At the DFT-r2SCAN level, an O vacancy decorated with NH near the interface of amorphous HfO2 on amorphous In2O3 (distance from interface 1 into the amorphous HfO2: 2.0 Å) (remark: one site in one model; the passivant doesn't stay bonded at the defect; the defect moves or rebonds away from this site; a nearby site is lower; a lower state of another sort isn't counted; includes a wider rearrangement of the stack; the same calculation in HSE06 missed its lab check) shows a (+6/+4) charge transition level above the VBM of amorphous In2O3 of 0.33 eV.